| Crystal | Space group | Theory | Result |
|---|---|---|---|
| Ag2In2Se3S | Pm | DFT-PBEsol | N(E) within ~0.4 eV of EF 0.083 states/eV per atom; isotropic shear modulus μ (Hill approximation) 12.61 GPa; modulus of elasticity (Hill average) 35.01 GPa; ω_max(Γ) of the simulation cell 331.9 cm⁻¹; ΔH_mix relative to AgInS2 (Pmn21) and AgInSe2 (Pmn21) -2.983 meV atom⁻¹; ν_VRH 0.388 |
| PdCoBa2N | P4/mmm, No. 123 | DFT-r2SCAN | N(E) within ~0.4 eV of EF 0.452 states/eV per atom; ω_max(Γ) of the simulation cell 832.8 cm⁻¹ |
| Ni2MoWGe4Si4 | C222 | DFT (LDA) | N(E) within ~0.4 eV of EF 0.688 states/eV per atom |
| SnHf2STe4Se | P1, No. 1 | rVV10 | N(E) within ~0.4 eV of EF 0.476 states/eV per atom; ΔH_mix relative to Hf2SnSSe5 (Cm) and Hf2SnSTe5 (Cm) 4.315 meV atom⁻¹ |
| Zr3Ta2HfN6 | P-6m2, No. 187 | DFT-r2SCAN | N(E) within ~0.4 eV of EF 0.352 states/eV per atom |
| RuWV3Ta | Imm2, No. 44 | r²SCAN+SOC | N(E) within ~0.4 eV of EF 0.664 states/eV per atom; ΔH_mix relative to Ta4WRu (P4/mmm) and V4WRu (P4/mmm) 37.82 meV atom⁻¹ |
| V2Nb | I4_1/amd, No. 141 | DFT-PBEsol | N(E) within ~0.4 eV of EF 1.266 states/eV per atom |
| Cu2Au | C2/m, No. 12 | DFT-HSE06 | N(E) within ~0.4 eV of EF 0.222 states/eV per atom |